[PBE] α′-CoFe: density of states within about 0.2 eV of the Fermi level = 0.691 states/eV per atom, mean Fermi velocity = 3.971 10⁵ m/s, spin polarisation near the Fermi level = -54.46 %, shear modulus (Hill average) = 93.54 GPa, Young's modulus (Hill average) = 241.1 GPa, elastic constant C11 = 265.0 GPa
[PBEsol] CsCuI₃ in P6₃/mmc, No. 194: density of states within about 0.2 eV of the Fermi level = 0.743 states/eV per atom
[PBEsol] Mn₂SSe in P6̄m2, No. 187, at 5 GPa (remark: doubtful): density of states within about 0.2 eV of the Fermi level = 0.272 states/eV per atom
[PBEsol] N₄Nb₂TaZr in Pmm2, No. 25: density of states within about 0.2 eV of the Fermi level = 0.341 states/eV per atom
[WC] D03 GaMn₃ (remark: not the ground state): density of states within about 0.2 eV of the Fermi level = 1.355 states/eV per atom, mean Fermi velocity = 1.536 10⁵ m/s, spin polarisation near the Fermi level = 27.25 %, largest spin moment on one atom = 1.141 μB; vs measured: GaMn3 (D0_22, I4/mmm): ordered moment 3.29 μB (for Mn, 2b site, total magnitude, tilted 21 deg from c-axis, neutron diffraction)
[WC] Nb3Mo2CN4 in Amm2, -1.5% biaxial strain in the (001) plane: density of states within about 0.2 eV of the Fermi level = 0.207 states/eV per atom, energy relative to the unstrained cell = 12.22 meV/atom, mean in-plane stress, positive in tension = -12.69 GPa
[PBEsol] In2TeS in R-3m, at 1 GPa: density of states within about 0.2 eV of the Fermi level = 0.458 states/eV per atom, mean Fermi velocity = 7.688 10⁵ m/s
[PBE] AuBi8Sb in C222: density of states within about 0.2 eV of the Fermi level = 0.576 states/eV per atom